Simulation summary

With HSE06 hybrid DFT, we obtain for an Ag_Ga center in hexagonal GaN (charge +1, spin 3/2, about C3v symmetry, nucleus: Ga with 4 N at 1.94 to 1.95 Å, 6.1 Å from the atom with the most spin, mean of 6 alike) (remark: the isotropic part lacks core polarization) a principal ⁶⁹Ga hyperfine value (smallest in size) of -1.79 MHz, a principal ⁶⁹Ga hyperfine value (middle in size) of -2.30 MHz and a principal ⁶⁹Ga hyperfine value (largest in size) of -2.39 MHz.